Simulation summary

WTiSiGe (Pmm2) by r²SCAN -> lattice constant a 3.096 Å, lattice constant b 8.069 Å, lattice constant c 4.838 Å, density 9.134 g/cm³, mean distance to the nearest neighbour 2.613 Å